HSE06 on r²SCAN geometries predicts that a Zn atom (bonded to 4 O; 2.48 Å from the defect) at interstitial H (charge +1; as a hydroxyl; nearest metals Zn at 2.5 Å, Zn at 2.5 Å, In at 2.8 Å, In at 2.8 Å and Ga at 2.9 Å) in amorphous InGaZnO4 of low density (5.24 g/cm³) (remark: such values missed their lab check; a learned potential made the glass; includes a lasting rearrangement of the glass) has a ⁶⁷Zn quadrupole coupling constant (C_Q) of -24.5 MHz.